Calculated properties

| crystal | case | functional | shortest bond from adsorbate N to surface Cu [Å] |
|---|---|---|---|
| iPrNH2 adsorbed on bare Cu(111) | non-dissociative adsorption, θ = 1.14 nm⁻² | vdW-DF2 | 2.22 |